First-principles data

wurtzite AlN with Si on 6.25% of the cation sites and compensating vacancies on 2.08% of the cation sites, (0001) film at -1% biaxial strain, one quasi-random Al44Si3N48 cell, lowest unconstrained path found for polarization reversal in 48 formula units; r2SCAN+rVV10; volume per cation at the transition state 20.59 Å^3; (c/a)_TS 1.653; computed bandgap energy (at the transition state) 3.39 eV
cation-codoped polar orthorhombic HfO2 containing Y (6.25% of cation sites) and V (6.25% of cation sites), at zero stress, one Hf28Y2V2O64 SQS realization, spatially uniform switching, roles of polar and spacer layers exchanged; r2SCAN+rVV10 (remark: another path to the same state is lower); volume per cation at the transition state 35.24 Å^3; computed bandgap energy (at the transition state) 2.40 eV
P42/nmc tetragonal ZrO2 containing 3.12% barium and 3.12% molybdenum on the metal sites, 0 GPa, Zr30BaMoO64 quasirandom supercell, single configuration; r2SCAN+rVV10; V per cation 34.27 Å^3
layered hexagonal Al0.67Sc0.33N doped with 16.7 cat% Y, held flat, epitaxial constraint: wurtzite-phase (0001), biaxial strain +2%, single quasirandom configuration, Al24Sc16Y8N48; r2SCAN+rVV10; V per cation 23.77 Å^3; ratio of the c to the a lattice parameter 1.312; mean biaxial stress (tension positive) -7.1 GPa
wz-ZnO:Na,Al with 4.17% Na and 4.17% Al as percentages of all cation sites, zero stress, single Zn44Na2Al2O48 SQS, lowest-energy unconstrained switching path found, 48 f.u. reversed; r2SCAN+rVV10; volume per cation at the transition state 23.95 Å^3; (c/a)_TS 1.611; computed bandgap energy (at the transition state) 1.29 eV
polar Pca2₁ Hf0.5Zr0.5O2 containing Er on 6.25% of cation sites together with compensating O-site vacancies on 1.56% of O sites, (001) film, +2% biaxial strain, Hf15Zr15Er2O63 SQS cell, homogeneous polarization switching with polar and spacer layers interchanged; r2SCAN+rVV10 (remark: 4f levels left out); volume per cation at the transition state 35.06 Å^3; computed bandgap energy (at the transition state) 3.81 eV
AlN:Ca,Ti (16.7 and 16.7 cat%, respectively), layered hexagonal structure with the layers fixed flat, epitaxial constraint: wurtzite-phase (0001), biaxial strain 0%, single quasirandom configuration, Al32Ca8Ti8N48; r2SCAN+rVV10; V per cation 20.77 Å^3; ratio of the c to the a lattice parameter 1.398; mean biaxial stress (tension positive) -25.6 GPa
polar orthorhombic (Pca21) Hf0.5Zr0.5O2, (101) film at +2% biaxial strain, one quasi-random Hf16Zr16O64 cell, lowest unconstrained path found for polarization reversal in 32 formula units; r2SCAN+rVV10; volume per cation at the transition state 33.95 Å^3; computed bandgap energy (at the transition state) 4.67 eV
antipolar orthorhombic (Pbca) Hf0.5Zr0.5O2 with Sr on 3.12% of the cation sites and compensating vacancies on 1.56% of the O sites, clamped to the polar phase's (111) plane at -3% biaxial strain, in its own lowest orientation, one quasi-random Zr16Hf15SrO63 cell; r2SCAN+rVV10; V per cation 32.51 Å^3; mean biaxial stress (tension positive) -11.5 GPa
polar orthorhombic (Pca21) ZrO2 with N on 3.12% of the anion sites and compensating vacancies on 1.56% of the O sites, (001) film at 0% biaxial strain, Zr32O61N2 cell, uniform polarization reversal with oxygen crossing the cation planes, through Pbcm; r2SCAN+rVV10; volume per cation at the transition state 33.40 Å^3; computed bandgap energy (at the transition state) 3.05 eV
wz-GaN:Ca,Nb with 16.7% Ca and 8.33% Nb as percentages of all cation sites, stress-free, single Ga36Ca8Nb4N48 special quasirandom structure, collective polarization reversal through the hexagonal-BN-like intermediate; r2SCAN+rVV10; volume per cation at the transition state 24.04 Å^3; (c/a)_TS 1.341; computed bandgap energy (at the transition state) 1.30 eV
cation-codoped polar orthorhombic ZrO2 containing Zn (6.25% of cation sites) and W (6.25% of cation sites), at zero stress, one Zr28Zn2W2O64 SQS realization, spatially uniform switching, roles of polar and spacer layers exchanged; r2SCAN+rVV10 (remark: the band's highest image may be no saddle; another path to the same state is lower); volume per cation at the transition state 36.23 Å^3; computed bandgap energy (at the transition state) 3.09 eV
GaN:Ca,Si (8.33 and 8.33 cat%, respectively), layered hexagonal structure with the layers fixed flat, epitaxial constraint: wurtzite-phase (0001), biaxial strain +2%, single quasirandom configuration, Ga40Ca4Si4N48; r2SCAN+rVV10; V per cation 22.20 Å^3; ratio of the c to the a lattice parameter 1.473; mean biaxial stress (tension positive) -10.2 GPa
wurtzite AlN with Ga on 16.7% of the cation sites and Gd on 16.7% of the cation sites, stress-free, one quasi-random Al32Ga8Gd8N48 cell, uniform polarization reversal through the layered hexagonal structure; r2SCAN+rVV10 (remark: 4f levels left out); volume per cation at the transition state 22.55 Å^3; (c/a)_TS 1.296; computed bandgap energy (at the transition state) 2.24 eV
w-GaN:In with In at 8.33% of cation sites, (0001) film, +2% biaxial strain, one Ga44In4N48 SQS, lowest-barrier unconstrained switching path found, 48 f.u.; r2SCAN+rVV10; volume per cation at the transition state 24.25 Å^3; (c/a)_TS 1.600; computed bandgap energy (at the transition state) 1.74 eV
wurtzite GaN with Be on 4.17% of the cation sites and Si on 4.17% of the cation sites, stress-free, one quasi-random Ga44Be2Si2N48 cell; r2SCAN+rVV10; V per cation 22.10 Å^3; ratio of the c to the a lattice parameter 1.629; average internal cell parameter u, in units of c 0.3767
sphalerite-type GaN with Ca and Ge occupying 4.17% and 4.17% of the cation sublattice, respectively, 0 GPa, Ga44Ca2Ge2N48 quasirandom supercell, single configuration; r2SCAN+rVV10; V per cation 23.04 Å^3
polar Pca2₁ HfO2 containing Sc on 12.5% of cation sites together with compensating O-site vacancies on 3.12% of O sites, (111) film, 0% biaxial strain, Hf28Sc4O62 SQS cell, homogeneous polarization switching with polar and spacer layers interchanged; r2SCAN+rVV10 (remark: the band's highest image may be no saddle); volume per cation at the transition state 33.49 Å^3; computed bandgap energy (at the transition state) 4.34 eV
polar orthorhombic (Pca21) Hf0.75Zr0.25O2 with Ti on 6.25% of the cation sites, stress-free, one quasi-random Hf23Zr7Ti2O64 cell, uniform polarization reversal through the tetragonal structure; r2SCAN+rVV10; volume per cation at the transition state 33.26 Å^3; computed bandgap energy (at the transition state) 3.62 eV
cation-codoped polar orthorhombic HfO2 containing Sr (3.12% of cation sites) and Mo (3.12% of cation sites), 0 GPa, Hf30SrMoO64 quasirandom supercell, single configuration; r2SCAN+rVV10; V per cation 33.40 Å^3; average polar anion displacement relative to the fluorite structure 0.283 Å
w-GaN:Fe with Fe at 8.33% of cation sites, zero stress, single Ga44Fe4N48 SQS, lowest-energy unconstrained switching path found, 48 f.u. reversed; r2SCAN+rVV10; volume per cation at the transition state 23.24 Å^3; (c/a)_TS 1.640; computed bandgap energy (at the transition state) 1.46 eV
GaN:Zn,Hf (8.33 and 8.33 cat%, respectively), layered hexagonal structure with the layers fixed flat, epitaxial constraint: wurtzite-phase (0001), biaxial strain +2%, single quasirandom configuration, Ga40Zn4Hf4N48; r2SCAN+rVV10; V per cation 22.60 Å^3; ratio of the c to the a lattice parameter 1.473; mean biaxial stress (tension positive) -7.6 GPa
cation-codoped polar orthorhombic Hf0.5Zr0.5O2 containing Sr (6.25% of cation sites) and Nb (12.5% of cation sites), at zero stress, one Hf13Zr13Nb4Sr2O64 SQS realization, spatially uniform switching, roles of polar and spacer layers exchanged; r2SCAN+rVV10 (remark: another path to the same state is lower); volume per cation at the transition state 35.78 Å^3; computed bandgap energy (at the transition state) 3.64 eV
antipolar orthorhombic (Pbca) Hf0.5Zr0.5O2 with Ca on 6.25% of the cation sites and compensating vacancies on 3.12% of the O sites, clamped to the polar phase's (111) plane at +2% biaxial strain, in its own lowest orientation, one quasi-random Hf15Zr15Ca2O62 cell; r2SCAN+rVV10; V per cation 34.46 Å^3; mean biaxial stress (tension positive) 7.2 GPa